DFT results

Compound & Case & Method & Remark & Initial-state contribution to the In 1s binding energy shift from the average over In atoms in the defect-free film [eV] & Initial-state chemical shift of the In 1s XPS binding energy from the same atom's defect-free value [eV] \\
\hline
non-crystalline In-Ga oxide of metal composition In:Ga = 3:1 & In atom (bonded to 7 O; to 6 O without the defect; 2.42 Å from the defect) at interstitial H (charge -1; as a hydroxyl; nearest metals In at 2.4 Å, Ga at 2.6 Å, In at 2.6 Å, In at 2.7 Å and In at 2.8 Å) & r2SCAN meta-GGA & not checked against measurements; a learned potential made the glass; it may ionize in a larger cell; metals trap two of the electrons, and in HSE06 such forms are almost never as stable as charge +1; without the cell's charged background, about 0.2 eV higher per unit of positive charge; with the core hole its sign may differ & -0.33 & -0.07 \\
non-crystalline In-Ga oxide of metal composition In:Ga = 2:1 & In atom (bonded to 6 O; 3.70 Å from the defect) at an O vacancy with one H 4.4 Å away (charge +1; as H on metal; the missing O was bonded to 1 In and 2 Ga; the metals nearest to the vacant site are Ga at 2.1 Å, Ga at 2.5 Å, In at 2.7 Å, In at 3.1 Å and Ga at 3.2 Å) & r2SCAN meta-GGA & not checked against measurements; a learned potential made the glass; without the cell's charged background, about 0.2 eV higher per unit of positive charge; with the core hole its sign may differ & -0.07 & 0.03 \\
amorphous In-Ga-Zn-O (In:Ga:Zn = 10:1:1) & In atom (with a share of the trapped electrons; neighbours O at 2.15, 2.16 and 2.24 Å; nearest metal In at 2.85 Å; 2.09 Å from the defect) at an O vacancy holding one H (charge -1; as H on metal; the missing O was bonded to 3 In and 1 Zn; nearest metals In at 2.1 Å, In at 2.1 Å, Zn at 2.2 Å, In at 2.6 Å and Zn at 3.7 Å) & r2SCAN meta-GGA & not checked against measurements; a learned potential made the glass; it may ionize in a larger cell; metals trap two of the electrons, and in HSE06 such forms are almost never as stable as charge +1; without the cell's charged background, about 0.2 eV higher per unit of positive charge; with the core hole its sign may differ & 0.47 & -0.18 \\
non-crystalline In-Zn oxide of metal composition In:Zn = 2:1 & In atom (with a share of the trapped electrons; neighbours O at 2.15, 2.17, 2.19 and 2.33 Å; nearest metal In at 2.78 Å; 1.99 Å from the defect) at an O vacancy holding one H (charge -1; as H on metal; the missing O was bonded to 2 In and 1 Zn; nearest metals In at 1.4 Å, In at 2.0 Å, Zn at 3.1 Å, Zn at 3.2 Å and In at 3.7 Å) & r2SCAN meta-GGA & not checked against measurements; a learned potential made the glass; metals trap two of the electrons, and in HSE06 such forms are almost never as stable as charge +1; includes a lasting rearrangement of the glass; without the cell's charged background, about 0.2 eV higher per unit of positive charge; with the core hole its sign may differ & 0.36 & 0.32 \\
non-crystalline In-Zn oxide of metal composition In:Zn = 5:1 & In atom (bonded to 5 O; to 4 O without the defect; 3.18 Å from the defect) at an O vacancy (charge +2; the missing O was bonded to 3 In; nearest metals In at 2.3 Å, In at 2.5 Å, In at 3.2 Å, In at 3.6 Å and In at 3.7 Å) & r2SCAN meta-GGA & not checked against measurements; a learned potential made the glass; includes a lasting rearrangement of the glass; without the cell's charged background, about 0.2 eV higher per unit of positive charge; with the core hole its sign may differ & 0.32 & 0.13 \\